First-principles data

With RPBE on r2SCAN geometries, we obtain for an In dopant on a Ru site (InRu) in cubic RuTi in Pm$\bar{3}$m (remark: not checked against measurements) a solution energy (against bulk In and bulk Ru) of 2.28 eV.